Calculated properties

| Compound | Symmetry | System | Method | Remark | Result |
|---|---|---|---|---|---|
| Al8P3As5 | P2 | on the lattice of Ga8P3As5 | LAK | - | hole mass (harmonic mean over directions) 0.333 m_e |
| monoclinic NbWS3Te | Pm | - | r2SCAN+rVV10 | doubtful | density of states within about 0.4 eV of the Fermi level 0.470 states/eV per atom |